DFT results

Within r²SCAN+rVV10, PtSbSe₄ [C2/m] is found to have an interband ε2 (3 eV) of 19 and an interband ε2 (5 eV) of 9.3.
Within DFT-r2SCAN, Ga₄Cu₂PdY [R3̄m] is found to have an interband ε2 (0.5 eV) of 79, an interband ε2 (0.75 eV) of 44, an interband ε2 (1 eV) of 21, an interband ε2 (1.25 eV) of 14, an interband ε2 (1.5 eV) of 14 and an interband ε2 (2 eV) of 19.
Within DFT-r2SCAN, Pd₁₂NbMg₃ [P4/mmm] is found to have an interband ε2 (3 eV) of 15 and an interband ε2 (5 eV) of 5.4.
Within DFT-r2SCAN, BiAu₂Ca₃ [P3̄m1] is found to have an interband ε2 (3 eV) of 8.3 and an interband ε2 (5 eV) of 4.2.
IrCu2Ga8 [C2/m] was studied in DFT-r2SCAN, where its interband ε2 (3 eV) equals 16 and its interband ε2 (5 eV) equals 7.2.
Within DFT-r2SCAN, In₂Y [P6/mmm] is found to have an interband ε2 (3 eV) of 17 and an interband ε2 (5 eV) of 5.9.
SrCaPd2In4 [Amm2] was studied in DFT-r2SCAN, where its interband ε2 (0.5 eV) equals 39, its interband ε2 (0.75 eV) equals 33, its interband ε2 (1 eV) equals 29, its interband ε2 (1.25 eV) equals 28, its interband ε2 (1.5 eV) equals 19 and its interband ε2 (2 eV) equals 15.
Within r²SCAN+rVV10, La₅SbSe₄ [Immm] is found to have an interband ε2 (0.5 eV) of 16, an interband ε2 (0.75 eV) of 5.0, an interband ε2 (1 eV) of 2.7, an interband ε2 (1.25 eV) of 1.8, an interband ε2 (1.5 eV) of 1.9 and an interband ε2 (2 eV) of 3.3.
Within DFT-r2SCAN, Ti5Si2Bi2 [Cmce] is found to have an interband ε2 (3 eV) of 14 and an interband ε2 (5 eV) of 11.
CrV₄ [R3̄m] was studied in DFT-r2SCAN, where its interband ε2 (0.5 eV) equals 99, its interband ε2 (0.75 eV) equals 49, its interband ε2 (1 eV) equals 36, its interband ε2 (1.25 eV) equals 29, its interband ε2 (1.5 eV) equals 24 and its interband ε2 (2 eV) equals 23.
SnY₆Se₂S₃ [C2/m] was studied in DFT-r2SCAN, where its interband ε2 (0.5 eV) equals 71, its interband ε2 (0.75 eV) equals 32, its interband ε2 (1 eV) equals 21, its interband ε2 (1.25 eV) equals 14, its interband ε2 (1.5 eV) equals 9.3 and its interband ε2 (2 eV) equals 7.3.
Within r²SCAN+rVV10, Sn₂AlZnAs₄ [I4̄2m] is found to have an interband ε2 (0.5 eV) of 5.3, an interband ε2 (0.75 eV) of 7.4, an interband ε2 (1 eV) of 6.0, an interband ε2 (1.25 eV) of 2.9, an interband ε2 (1.5 eV) of 4.6 and an interband ε2 (2 eV) of 1.9.